DFT results

Sn$_4$AgIr$_3$La$_2$ (P$\bar{4}$m2, tetragonal) / DFT-r2SCAN / unscreened plasma energy of free electrons 3.74 eV / least unscreened plasma energy over polarisations 1.88 eV / lowest plasmon 13.95 eV / plasmonic quality −ε1/ε2 at 633 nm 0.10 / sunlight absorbed by an opaque piece 43 % / daylight through a 10 nm film 37 %
BiHf$_7$ (I4/mmm, tetragonal) / DFT-r2SCAN / unscreened plasma energy of free electrons 2.98 eV / least unscreened plasma energy over polarisations 2.60 eV / lowest plasmon 16.83 eV / sunlight absorbed by an opaque piece 42 % / daylight through a 10 nm film 24 % / width of hyperbolic range 0.00 eV
Ir$_2$CaB$_2$ (Fddd, orthorhombic) / DFT-r2SCAN (remark: metallic, and in good metals electrons carry most of the heat) / electronic thermal conductivity by Wiedemann Franz at 300 K 23 W/(m K) / bulk over shear modulus 2.91 / longitudinal sound speed 5.20 km/s / transverse sound speed 2.53 km/s / mean sound speed 2.84 km/s / Debye temperature 346 K / minimum lattice thermal conductivity 0.95 W/(m K)
Mg3Rh2Pt (P4/mmm) / DFT-r2SCAN / energy of formation -0.63 eV per atom